Simulation summary

InGaS2Se (Cmc2_1) (uniaxially strained by -2.25% along [010]) was studied in SevenNet-0+D3(BJ) (machine-learned potential), where its atomic volume equals 22.9 Å3/atom.
HgScAu2Si2 (P-6m2) was studied in PBEsol, where its N(E) within ~0.2 eV of EF equals 0.312 states/eV per atom.
PdSe2Br6 (P-1) (pressurized to 4 GPa) was studied in r²SCAN+D3(BJ), where its lattice parameter along the a axis equals 3.926 angstrom, its unit-cell parameter b equals 7.274 angstrom, its cell parameter along the c axis equals 8.557 angstrom, its crystal density equals 5.370 g cm⁻³ and its nearest-neighbor distance averaged over all atoms equals 2.361 angstrom.
CdZnPbO4 (Imma) was studied in PET-OMat-S (machine-learned potential), where its lowest optical phonon frequency at Γ (imaginary shown as negative) equals 49.20 cm^-1, its Tr(κL)/3 at 300 K equals 7.000 W m⁻¹ K⁻¹ and its isotropic average of the lattice thermal conductivity tensor at 300 K in the absence of isotopic disorder equals 7.069 W m⁻¹ K⁻¹.
MgRuGe2O6 (C2/m) (lattice parameters set to MgRuPb2O6 values) was studied in PBEsol, where its total magnetic moment per atom equals 0.06 μ_B/atom.
Ba5Sb2OTe (P4/mmm) was studied in DD-RSH-CAM, where its calculated lowest direct band-gap energy E_dir equals 1.262 eV.
MgHgZn2S4 (I-42m) was studied in WC, where its calculated band gap equals 1.53 eV.
Within evGW0@r²SCAN, InAl3Sb4 (P-43m) (at 2 GPa) is found to have a calculated band gap of 1.54 eV.
Zr2Cu2GeSiSb2 (P-4m2) was studied in r²SCAN, where its N(E) within ~0.2 eV of EF equals 0.189 states/eV per atom.
GaAl2B2As5 (Imm2) was studied in PET-OMAD-S (machine-learned potential), where its Debye temperature from elastic constants equals 408.0 K.
MgPt4AgSb (P4/mmm) was studied in PET-OMat-S (machine-learned potential), where its lowest optical phonon frequency at Γ (imaginary shown as negative) equals 62.88 cm^-1.
MgPb3Sn2S6 (P3m1) was studied in PET-OMAD-S (machine-learned potential) (remark: without LO-TO splitting), where its maximum zone-center phonon frequency (no LO-TO splitting) equals 289 cm^-1.